compound, space group, case, functional, remark, result, observed
In3Ga3N4As2, "P3m1, trigonal", "cobalt-for-gallium substitution (site 2 of 3), 1 in every 9 substituted", hybrid DFT (HSE06), -, density of states within about 0.4 eV of the Fermi level 0.088 states/eV per atom; spin polarisation near the Fermi level -0.61 %; net spin moment of the cell 2.969 μB; largest spin moment on one atom 2.650 μB, -
MgZnO2, "P2/m, monoclinic", "neutral vacancy on the oxygen sublattice (next to 5 Mg and 1 Zn), 32-site supercell, all Δμ = 0 relative to the elemental phases", hybrid DFT (HSE06), doubtful: it includes the strain energy of another functional's geometry, formation energy 6.2 eV, -
Co2Sb2TeS, "P2_1, monoclinic", -, hybrid DFT (HSE06), doubtful, calculated band gap 0.2 eV, -
ZrTiSb2, "P2_1, monoclinic", -, DFT (r2SCAN), -, lattice constant a 5.542 Å; lattice constant b 5.554 Å; lattice constant c 5.545 Å, -
Pt2PdNi3, "P3m1, trigonal", -, PET-OMat-S (machine-learned potential), without LO-TO splitting, highest zone-center phonon 270 cm-1, -
RuCoCuAl, "F-43m, cubic", "(110) slab, thickness t = 4.1 Å", hybrid DFT (HSE06), -, calculated band gap 0.0 eV, -
Sc3RuCoAl4, "P-6, hexagonal", -, MACE-MPA-0 (machine-learned potential), -, formation energy -0.6 eV/atom, -
In2AlSb3, "Imm2, orthorhombic", "(010) slab, thickness t = 6.8 Å", HSE06@PBE, -, ionization potential 5.0 eV, -
TiRh6Au2, "Immm, orthorhombic", -, DFT (r2SCAN), -, volume 15 Å³/atom, -
alpha-quartz SiO2, "P3_221, trigonal", "(0001) slab, thickness t = 7.3 Å", r2SCAN+rVV10, -, electron affinity 4.5 eV, "SiO2 (amorphous): electron affinity = 0.9 eV (300 K, approximate)"
In2PbF4, -, "neutral vacancy on the lead sublattice in a sheet, 28-site supercell, all Δμ = 0 relative to the elemental phases", r2SCAN+rVV10, doubtful, formation energy 3.0 eV, -
MgCu2In, -, "(110) film, about 11 Å thick, with Zn for the outermost Cu", hybrid DFT (HSE06), doubtful, density of states within about 0.2 eV of the Fermi level 0.254 states/eV per atom, -